Formula, Theory, Mean net atomic charge of Na from Bader analysis [e], Mean net atomic charge of Al from Bader analysis [e], Mean net atomic charge of H from Bader analysis [e], Mean net atomic charge of Si from Bader analysis [e], Mean net atomic charge of O from Bader analysis [e]
ussingite (Na₂AlSi₃O₈(OH)), r2SCAN meta-GGA, 0.90, 2.59, 0.66, 3.34, -1.67